DFT results

When Pt<sub>3</sub>Se<sub>4</sub> (space group R-3m) is calculated with rev-vdW-DF2, the density of states within about 0.2 eV of the Fermi level is 0.342 states/eV per atom. We ran optPBE-vdW on Cs2LiMnCl6 (space group Fm-3m) and found that its density of states within about 0.2 eV of the Fermi level is 0.355 states/eV per atom, its spin polarisation near the Fermi level is 100 % and its largest spin moment on one atom is 3.729 μB.